Simulation summary

1. AgAlP2Se5S (space group P1): HSE06+D3 density 4.417 g/cm³, mean distance to the nearest neighbour 2.251 Å, lattice constant a 6.264 Å, lattice constant b 6.266 Å, lattice constant c 7.134 Å, mean distance from the Al site to its 6 nearest neighbours 2.547 Å
2. cesium potassium gold chloride Cs3KAuCl3 (space group P4/mmm): HSE06 density 3.575 g/cm³, mean distance to the nearest neighbour 3.495 Å, lattice constant a 7.018 Å, lattice constant c 6.989 Å, mean distance from K to its 6 nearest neighbours 3.504 Å, mean distance from Cs to its 6 nearest neighbours 3.504 Å
3. Na2Ag3F4Br (space group Cm): r2SCAN density 5.397 g/cm³, mean distance to the nearest neighbour 2.279 Å, lattice constant a 10.88 Å, lattice constant b 5.385 Å, lattice constant c 7.332 Å, β of the conventional cell 131.2 °
4. Zn6SeTe3S2 (space group C2): PBEsol density 6.445 g/cm³, mean distance to the nearest neighbour 2.549 Å, lattice constant a 6.605 Å, lattice constant b 11.64 Å, lattice constant c 6.586 Å, β of the conventional cell 110.8 °
5. C3Si5Ge8 (space group R3m): r2SCAN density 4.405 g/cm³, mean distance to the nearest neighbour 2.176 Å, lattice constant a 3.683 Å, lattice constant c 72.94 Å, mean distance from the C site to its 4 nearest neighbours 2.158 Å
6. ZrIr2Ga intermetallic (space group I4/mmm): r2SCAN density 14.33 g/cm³, mean distance to the nearest neighbour 2.760 Å, lattice constant a 4.199 Å, lattice constant c 7.169 Å, mean distance from the Zr site to its 12 nearest neighbours 2.830 Å
7. Na2In2TeSe3 (space group C2): r2SCAN density 4.135 g/cm³, mean distance to the nearest neighbour 2.690 Å, lattice constant a 12.72 Å, lattice constant b 6.803 Å, lattice constant c 6.939 Å, β of the conventional cell 121.1 °
8. Sr2AgCuSe4 (space group C2/m): PBEsol density 5.258 g/cm³, mean distance to the nearest neighbour 2.573 Å, lattice constant a 8.311 Å, lattice constant b 11.57 Å, lattice constant c 4.354 Å, β of the conventional cell 90.87 °
9. yttrium scandium aluminum oxide YScAl2O6 (space group R-3): r2SCAN density 4.020 g/cm³, mean distance to the nearest neighbour 1.924 Å, lattice constant a 5.214 Å, lattice constant c 14.94 Å, mean distance from Sc to its 6 nearest neighbours 2.122 Å, mean distance from Al to its 6 nearest neighbours 1.966 Å
10. Mg2AgAl intermetallic (space group P63/mmc): r2SCAN density 3.957 g/cm³, mean distance to the nearest neighbour 2.745 Å, lattice constant a 4.534 Å, lattice constant c 8.649 Å, mean distance from the Ag site to its 11 nearest neighbours 2.869 Å
11. L12 MnNi3 (space group Pm-3m), +2% uniaxial strain along [110]: r2SCAN density 8.510 g/cm³, mean distance to the nearest neighbour 2.507 Å, shortest distance from Mn to its first shell of neighbours 2.507 Å, longest distance from Mn to its first shell of neighbours 2.559 Å, mean transverse strain -0.524 %
12. In2Ga3AlP2As4 (space group P1): HSE06 density 4.827 g/cm³, mean distance to the nearest neighbour 2.447 Å, lattice constant a 7.021 Å, lattice constant b 7.026 Å, lattice constant c 7.780 Å, mean distance from Ga to its 4 nearest neighbours 2.439 Å